transition-state theory on r2SCAN+rVV10 gives the reaction Si-H + CH3OH → Si-OCH3 + H2 of one molecule with one Si-H bond in Si₃₆N₂₂C₂₈H₅₄ model of a-SiCN:H at 39 at% H (scission of one typical 1.49 Å bond, first shell of attacked Si: 1 H + 2 N + 1 C, of departing H: 1 Si) (remark: not checked against measurements; the glass is a bond-switching model; no tunnelling or back reaction) a log10 prefactor (s⁻¹, incl. ZPE term, 25 °C) of 14.7, a base-10 logarithm of the unimolecular rate constant in s⁻¹ for reaction of the pre-reactive complex at 400 °C of -1.5, a log₁₀ k_eff (effective rate per bond in s⁻¹, equilibrium with 1 bar gas, 400 °C) of -6.1, a log10 prefactor (s⁻¹, incl. ZPE term, 400 °C) of 13.5, a base-10 logarithm of the unimolecular rate constant in s⁻¹ for reaction of the pre-reactive complex at 900 °C of 4.5 and a log₁₀ k_eff (effective rate per bond in s⁻¹, equilibrium with 1 bar gas, 900 °C) of -1.5.